Calculated properties

crystal	system	method	remark	result
amorphous SiN:H containing 20 at.% hydrogen (modeled as Si44N62H26)	one Xe atom, static, min.-energy site, 1 cell, d(center–nearest atom) = 2.13 Å in pristine glass, min. contact d(Xe···H) = 2.40 Å	r2SCAN+rVV10	the glass is a bond-switching model	Bader charge on Xe 0.04 e; max. glass-atom displacement 0.46 Å; deformation energy of the glass 0.49 eV
a-SiO2 after densification	one Xe atom, static, min.-energy site, 1 cell, d(center–nearest atom) = 2.68 Å in pristine glass, min. contact d(Xe···O) = 3.12 Å	r2SCAN+rVV10	the glass is a bond-switching model	Bader charge on Xe 0.05 e; max. glass-atom displacement 1.14 Å; deformation energy of the glass 0.20 eV; residual deformation energy of the host after guest removal 0.08 eV